{"formula": "Ni6CuAgIn4", "sg": "I4/mmm", "xc": "HSEsol", "calculated electronic band gap [eV]": 0.00}
{"formula": "NaBaHgBi", "sg": "F-43m", "xc": "DFT-HSE06", "calculated electronic band gap [eV]": 1.07}
{"formula": "Ac4SiGeI4", "sg": "P2/m", "case": "(001) in-plane biaxial strain of +2.4%", "xc": "MN15-L", "calculated electronic band gap [eV]": 0.57}
{"formula": "CdFeC2O6", "sg": "R-3", "xc": "PBEsol+DMFT", "calculated electronic band gap [eV]": 2.82}
{"formula": "Pb2H2Cl4", "sg": "P21/c", "xc": "rVV10", "calculated electronic band gap [eV]": 0.68}
{"formula": "Ni2GaSnAl", "sg": "P2/m", "xc": "HISS", "calculated electronic band gap [eV]": 0.00}
{"formula": "Ga9In3N2", "sg": "P-3m1", "xc": "DFT-HSE06", "calculated electronic band gap [eV]": 0.00}
{"formula": "MnRh2Ga", "sg": "Fm-3m", "case": "up-up-down-down spin configuration", "xc": "DFT (LDA)", "calculated electronic band gap [eV]": 0.00}
{"formula": "NiAg2CuIn2", "sg": "P3m1", "case": "ε_biax = -4.5% in the (0001) plane, all other strains zero", "xc": "DFT-PBEsol", "calculated electronic band gap [eV]": 0.00}
{"formula": "CuIn3Sb2Se2", "sg": "P-4m2", "case": "lattice fixed to that of CuIn3Sb2Te2", "xc": "PBE0", "remark": "doubtful: the run may have ended in a false, metastable or unconverged electronic or spin state", "calculated electronic band gap [eV]": 0.00}
{"formula": "Y3Sc3AsS5", "sg": "Cm", "xc": "DFT-HSE06", "calculated electronic band gap [eV]": 0.00}
{"formula": "zirconium orthogermanate", "sg": "P-4m2", "xc": "HSE06@PBE", "calculated electronic band gap [eV]": 2.58}